First-principles data

With DFT-r2SCAN, we obtain for a sheet of ZrHf4Se10 (+2.4% in-plane biaxial strain) an ionization potential (IP) of 6.17 eV.
Calculations on a sheet of W2SSe3 with DFT-HSE06 (remark: doubtful) yield an ionization potential (IP) of 5.81 eV.
With DFT-PBE, we obtain for a sheet of InS an ionization potential (IP) of 6.49 eV.
Calculations on a sheet of PbO with DFT-PBE yield an ionization potential (IP) of 4.63 eV.
With HSE06@PBE, we obtain for a sheet of SnCa2Se6O (remark: doubtful) an ionization potential (IP) of 6.68 eV.
With PBE+D3, we obtain for a sheet of HgZnCl4 an ionization potential (IP) of 7.43 eV.
Calculations on a sheet of ZrSn3S8 (-1.2% biaxial strain in its plane) with DFT-PBE yield an ionization potential (IP) of 6.62 eV.
With PBE0@PBE, we obtain for a sheet of Bi2Te2Se (+0.8% in-plane biaxial strain) (remark: doubtful: the k-points may have missed a band edge, or a crossing of bands) an ionization potential (IP) of 6.09 eV.
Calculations on a sheet of ZnH2O2 with DFT-r2SCAN yield an ionization potential (IP) of 4.03 eV.
Calculations on a sheet of W2MoS6 (+2.4% uniaxial strain along a shortest lattice vector) with DFT-PBE yield an ionization potential (IP) of 5.79 eV.
Calculations on a sheet of InBi2Sb3Se9 with DFT-PBEsol (remark: doubtful) yield an ionization potential (IP) of 5.43 eV.
With HSE06@PBE, we obtain for a sheet of Al2SeS (remark: doubtful) an ionization potential (IP) of 6.55 eV.